[optB88-vdW//r²SCAN+rVV10] amorphous SiO2 film surface with an areal OH density of 4.1/nm², reaction OH* + HCOOH → O2CH* + H2O, surface cell area 1.45 nm² (remark: r2SCAN+rVV10 missed its lab check on barriers; a higher saddle may lie on the way; an unconfirmed saddle; one patch of a glass that a learned potential made; other bonds change too; the slab has a lower form): transition-state energy relative to the adsorbed state = 0.98 eV, E_TS relative to the separated reactants = 0.04 eV
[ωB97M-V//r²SCAN+rVV10 with a CCSD(T) cluster correction] Si(111), with one H on each top Si atom, etch step (*Si)SiF3 + HF(g) + HF(g) → *SiH + HF(g) + SiF4(g) (HF breaking the last Si-Si back bond, with a second HF as the proton's relay; once the site has reacted with 2 HF), 1.15 nm² cell (remark: r2SCAN+rVV10 missed its lab check on barriers): intrinsic barrier from the adsorbed state = 2.01 eV, transition state energy with respect to the separated reactants = 1.43 eV, barrier for the reverse step, starting from an intermediate = 3.67 eV
[HSE06-D3(BJ)//r²SCAN+rVV10] amorphous Si3N4 with 4.3 NH2 and 4.3 NH per nm², reaction BuSH → SBu* + H* (by S-H scission, opening one of the surface's Si-N bonds; BuSH = butanethiol), 1.16 nm² cell (remark: r2SCAN+rVV10 missed its lab check on barriers; its edge-sharing tetrahedra may be unusually reactive; one patch of a glass that a learned potential made; the slab has a lower form): transition-state energy relative to the adsorbed state = 0.73 eV, E_TS relative to the separated reactants = -0.15 eV
[RPBE//r²SCAN+rVV10] Cl-covered Si(001)-2×1, reaction GeH4(g) + Cl* → GeH3* + HCl(g) (exchange with a surface group; the two bonds swap partners) at a surface Ge atom next to Ge, 2.36 nm² cell (remark: not checked against measurements): forward reaction barrier from the adsorbed state = 2.17 eV, E_TS relative to separated reactants = 2.24 eV, backward barrier from the adsorbed products = 1.12 eV
[rev-vdW-DF2//r²SCAN+rVV10] bare Mo(110), etch step SF6(g) → 4 F (each on 3 Mo) + SF2 (on 2 Mo) (SF6 breaking its S-F bond), 1.12 nm² cell (remark: not checked against measurements): intrinsic barrier from the adsorbed state = -0.04 eV, transition state energy with respect to the separated reactants = -0.23 eV, reverse activation energy = 8.88 eV, max_(i<j) (E_j − E_i) along the reaction path = 0.00 eV
[optB88-vdW//r²SCAN+rVV10] clean (100)-oriented TiN surface, reaction Hf(NMe2)4 → C8H23HfN4* + H* (by C-H scission, on the surface's metal atoms; Hf(NMe2)4 = tetrakis(dimethylamido)hafnium) at a full inhibitor layer of aniline (bound by aniline → C6H6N* + ½ H2; 4.5 per nm²), surface cell area 1.78 nm² (remark: not checked against measurements; from a constrained structure, not a true saddle; its electronic state is in doubt): transition-state energy relative to the adsorbed state = 3.45 eV